Simulation summary

1. LiMoNS (Cm): r2SCAN+rVV10 E_form -0.94 eV/atom
2. monoclinic Eu₂Os₃B₅ (C2, #5): DFT-PBE E_form -0.41 eV/atom
3. cubic TiV₂Al (Fm3̄m, #225): DFT-PBE E_form -0.09 eV/atom
4. FeHfF6 (Immm): r2SCAN+U E_form -3.49 eV/atom